Task: estimate the HSE06 hybrid DFT result for SnB2TiO6 [R-3].
Answer: cell parameter a 4.883 Å and cell parameter along the c axis 16.24 Å

Task: estimate the r2SCAN meta-GGA result for a (001) slab of Rh2CrTe4 [C2/m] (t_film = 11.8 Å).
Answer: magnetic moment per atom 0.47 Bohr magnetons per atom

Q: What does SevenNet-0 (machine-learned potential) give for a Li dopant on a Cu site in CuCo4Ta [F-43m] (1/4 substitution)?
A: The substitutional energy is -0.32 eV.

Task: estimate the DD-RSH-CAM result for Al4CN2O [I-42m].
Answer: calculated maximum bandgap in the neighbourhood of the Fermi energy 3.795 eV and calculated energy of the lowest unoccupied state relative to the highest occupied state 3.795 eV